{"compound": "cristobalite-like germanium(IV) selenide", "space_group": "No. 122", "system": "W_Ge defect", "method": "G₀W₀@r2SCAN + r2SCAN+rVV10 relaxation energies", "remark": "spin-orbit coupling matters here, and is left out; less sure for a partly filled d or f shell; not converged with the cell's size; not checked against measurements", "charge-state transition level (1+/0) referenced to the VBM [eV]": 1.17, "charge-state transition level (0/2−) referenced to the VBM [eV]": 1.98}
{"compound": "bare α-Al2O3(0001)", "system": "ordered monolayer of the alcohol C10H5F17O (R-OH → RO* + H*, R = 1H,1H,2H,2H-perfluorodecyl, H* on a surface anion), 2.04 molecules per nm², 2 per cell", "method": "r2SCAN+rVV10 on rev-vdW-DF2 geometries", "remark": "not checked against measurements; a surface atom has sunk, which raises the work function, and another form may be as low", "average reaction energy per adsorbate (uncoated surface and gas as reference, negative = favourable) [eV]": -3.16}
{"compound": "one Bi atom on free-standing monolayer 1H-WSe2 with one W vacancy", "method": "r2SCAN+rVV10", "remark": "not checked against measurements; assumes that the spin changes freely; leaving the opening costs more", "energy barrier for passing through the monolayer from its lowest-energy site [eV]": 2.42}
{"compound": "bare Pt(111)", "system": "ordered monolayer of the thiol C18H38S (R-SH → RS* + ½ H2, R = octadecyl), 5 molecules per nm², 1 per cell", "method": "optB88-vdW on rev-vdW-DF2 geometries", "remark": "not checked against measurements", "average reaction energy per adsorbate (uncoated surface and gas as reference, negative = favourable) [eV]": -3.35}
{"compound": "Ga-Zn-O in the amorphous phase (Ga:Zn at. ratio 1:5)", "system": "Ga atom (bonded to 4 O; 3.82 Å from the defect) at an O vacancy holding two H (charge +2; as one H on metal and a hydroxyl; the missing O was bonded to 2 Ga and 1 Zn; nearest metals Ga at 1.4 Å, Zn at 1.9 Å, Ga at 2.3 Å, Zn at 3.6 Å and Zn at 3.6 Å)", "method": "r²SCAN", "remark": "not checked against measurements; a learned potential made the glass; includes a lasting rearrangement of the glass; without the cell's charged background, about 0.2 eV higher per unit of positive charge; with the core hole its sign may differ", "Ga 1s binding energy shift without final-state effects, relative to the Ga average in the defect-free film [eV]": 0.22, "initial-state gallium 1s core-electron binding energy minus that of the same atom without the defect [eV]": -0.02}
{"compound": "oxygen vacancy in amorphous In–Ga–Zn–O (In:Ga:Zn = 3:1:2)", "system": "simulation cell of 168 atoms, sample ID 5", "method": "r2SCAN + transition-state theory", "remark": "a learned potential made the glass; not checked against measurements", "activation energy for defect diffusion (charge +2, 100–400 °C) [eV]": 1.02, "log10 of the pre-exponential factor of the diffusion coefficient in cm²/s, q = +2, from 100 to 400 °C": -1.5}
{"compound": "H-transfer step from adsorbed CH₃NC(CH₂)NCH₃ to the Ru(101̄1) surface, CH₃NC(CH₂)NCH₃* → CH₃NC(CH₂)NCH₂* + H*", "method": "harmonic transition-state theory on rev-vdW-DF2", "remark": "this method missed its lab check on barriers", "log10(kf/s⁻¹) at 200 °C": 7.8, "log10(kf/s⁻¹) at 300 °C": 8.7, "log10(kf/s⁻¹) at 400 °C": 9.3, "lg(k_rev/s⁻¹) at 300 °C, site-normalised, unit coverages": 5.9}
{"compound": "polar orthorhombic Hf₀.₅Zr₀.₅O₂ (space group Pca2₁)", "system": "(111) film under 0% biaxial strain, one quasirandom Hf₁₆Zr₁₆O₆₄ supercell, lowest of the unconstrained polarization-reversal paths found, 32 f.u. reversed", "method": "r2SCAN+rVV10", "volume per cation at the transition state [Å^3]": 33.37, "theoretical E_gap (at the transition state) [eV]": 4.6}
{"compound": "amorphous indium gallium zinc oxide with an atomic ratio of In:Ga:Zn = 1:2:1", "system": "nearest metal to an H on metal at an O vacancy holding one H (charge -1; with two electrons trapped on metals)", "method": "HSE06 on r2SCAN geometries", "remark": "such values missed their lab check; a learned potential made the glass; some sites may ionize in a larger cell; some sites aren't minima in HSE06; some sites include a lasting rearrangement of the glass; most sites are probably less stable than at charge +1", "gallium-71 quadrupolar coupling magnitude C_Q averaged across 8 sites where the atom is gallium [MHz]": 23.0, "minimum absolute ⁷¹Ga quadrupolar coupling constant C_Q among 8 sites where that atom is Ga [MHz]": 9.8, "max abs(C_Q) of ⁷¹Ga for 8 sites with Ga as that atom [MHz]": 35.1, "⁷¹Ga NMR C_Q magnitude spread (1σ, 8 sites where that atom is Ga) [MHz]": 7.9}
{"compound": "α-quartz SiO2", "space_group": "P3221", "system": "Sc on Si's site, charge 0, spin 1/2, about C1 symmetry, nucleus: Si with 4 O at 1.60 to 1.63 Å, 4.17 Å from the atom with the most spin", "method": "PBEsol on HSE06 geometries", "remark": "HSE06, which gave the structure, may spread the hole too far; the isotropic part lacks core polarization", "Fermi-contact hyperfine coupling a for silicon-29 [MHz]": 0.94, "axial component b of the ²⁹Si hyperfine tensor (A∥ = a + 2b) [MHz]": -0.13}
{"compound": "Al₂O₃ film on the Al₀.₂₅Ga₀.₇₅N(0001) substrate", "system": "O atom (bonded to 3 Al at 1.79 to 2.02 Å; 2.0 Å from the defect's centre; 4.1 Å into the amorphous Al2O3 from the interface at the Ga face (0001) of Al0.25Ga0.75N) at an O vacancy (charge 0; 4.8 Å into the amorphous Al2O3 from the interface at the Ga face (0001) of Al0.25Ga0.75N) in a stack", "method": "r2SCAN ΔSCF on HSE06 geometries", "remark": "atoms' shifts narrowly missed their lab check; one small model of the interface; the glass has partly ordered; atoms move off their sites", "O 1s core-level shift with respect to the mean binding energy in the interior of a-Al₂O₃ without the defect [eV]": -0.69}
{"compound": "gaseous GeH(NH2)2⁺", "system": "singlet, cation of: diamidohydridogermanium", "method": "ωB97X-D3(BJ)", "Ge(center)–H(ligand) distance [Å]": 1.507, "Ge(center)–N(ligand) distance [Å]": 1.738, "θ_H-Ge-N [°]": 121, "nitrogen–germanium–nitrogen angle [°]": 119}
{"compound": "gas-phase ion-pair formation e⁻ + BMe(NH3) → B(NH3)⁺ + CH3⁻ + e⁻", "method": "r2SCAN-D4//ωB97X-D3(BJ)", "remark": "not checked against measurements", "thermodynamic threshold energy at 0 K [eV]": 9.79}
{"compound": "the reactant complex of the gas-phase ligand exchange MoF6 + Al(CH3)2Cl → MoClF5 + Al(CH3)2F", "system": "singlet", "method": "PW6B95-D3(BJ)//ωB97X-D3(BJ)", "remark": "not checked against measurements", "enthalpy relative to the separated reactants at 298 K [kJ/mol]": -26.7}
{"compound": "the reaction W(CH3)6* → W(CH2)(CH3)5* + H* on W(110)", "method": "rev-vdW-DF2", "remark": "this method missed its lab check; a reactant or product has no intact minimum", "transition-state energy relative to the adsorbed reactant [eV]": 0.41, "transition-state energy referenced to the vapor-phase reactant [eV]": -0.43}
{"compound": "bare TiN(100)", "system": "reaction SiMe3(NEt2) → SiMe3* + NEt2* (SiMe3(NEt2) = (diethylamino)trimethylsilane), 1.16 nm² cell", "method": "RPBE//r2SCAN+rVV10", "remark": "not checked against measurements", "reaction energy before product desorption, relative to the separated reactants, with the surface annealed [eV]": 2.13}
{"compound": "the reaction CH3* → CH2* + H* on Al-terminated Al3Ti(110)", "method": "harmonic transition-state theory on rev-vdW-DF2", "remark": "this method missed its lab check on barriers", "log10(kf/s⁻¹) at 200 °C": 3.3, "log10(kf/s⁻¹) at 300 °C": 4.8, "log10(kf/s⁻¹) at 400 °C": 5.8, "lg(k_rev/s⁻¹) at 300 °C, site-normalised, unit coverages": 6.3}
{"compound": "bare Rh(111) surface", "system": "reaction ZnEt2 → ZnEt* + Et* (dissociative adsorption), 0.99 nm² supercell", "method": "r2SCAN+rVV10", "remark": "this method missed its lab check on barriers; no saddle was found; r2SCAN+rVV10's magnetism here may be an artefact", "Ea from the start of the path [eV]": 0.00}
{"compound": "atomic N adsorbed on bare bixbyite In2O3(111)", "system": "surface concentration 0.56E14 cm-2", "method": "r2SCAN+rVV10", "remark": "the gap nearly closes, so it's sensitive to the cell and method; a bond of the surface opens", "shortest bond length between an N atom of the adsorbate and an In atom of the surface [Å]": 2.44, "shortest bond length between an N atom of the adsorbate and an O atom of the surface [Å]": 1.25}
{"compound": "the gas-phase dissociative electron attachment e⁻ + InH2Ph → InHPh + H⁻", "method": "B2GP-PLYP-D3(BJ)//ωB97X-D3(BJ)", "remark": "not checked against measurements", "thermodynamic threshold energy at 0 K [eV]": 2.45}
{"compound": "fluorinated rutile SnO₂(110) surface with F coverage of 9.3 nm⁻²", "system": "reaction SnH* + F* + H2(g) → SnH2* + HF(g) at a top Sn atom (originally bonded to 5 O and 1 F), 1.29 nm² supercell", "method": "r2SCAN+rVV10", "remark": "not checked against measurements; a state may be metastable; sensitive to the slab's thickness", "reaction energy of the ligand's uptake [eV]": 2.58}
{"compound": "HF-induced splitting of GeCl₂(OH)-OGeH₃ (GeO₂ model cluster) at its Ge–O bond with H₃O⁺ as co-reactant under aqueous conditions", "system": "microsolvated by 3 additional H2O, c(preassociated etchant) = 1 mol/L, associative path", "method": "ωB97M-V/SMD//B3LYP-D4", "remark": "this method missed its lab check; no saddle was found, so a constrained structure stands in for it", "ΔG(TS3, Ge–O cleavage) vs. separated reactants at 25 °C [kJ/mol]": 26.6}
{"compound": "antimony-doped Si₃Ge (P-4m2) containing 7.5×10²⁰ cm⁻³ of substitutional Sb_Ge (6.25% of that sublattice)", "system": "ordered alloy phase, periodic dopants in the neutral charge state, undoped r2SCAN lattice vectors, spin-orbit effects omitted", "method": "r²SCAN", "remark": "the same calculation in HSE06 missed its lab check", "theoretical bandgap shift of the undoped host with the same number of added electrons and a uniform compensating background [eV]": -0.001}
{"compound": "monoclinic ZrO₂(1̄11), hydroxylated (4.5 bridging OH per nm²)", "system": "reaction MoO2Br2 → MoO2Br* + Br*, surface cell area 1.33 nm²", "method": "rev-vdW-DF2//r2SCAN+rVV10", "remark": "not checked against measurements", "energy of the adsorbed products relative to the separated reactants [eV]": -2.15}